Computed values

compound & system & theory & remark & ⁷¹Ga quadrupole coupling constant (C_Q) [MHz] & EFG asymmetry parameter η \\
\hline
a-InGaZnO4 at a low density of 5.53 g/cm³ & Ga atom (bonded to 5 O at 1.85 to 2.05 Å), undefected host, quenched structure no. 5 & DFT (r2SCAN) & such values missed their lab check; a learned potential made the glass & -21.9 & 0.71 \\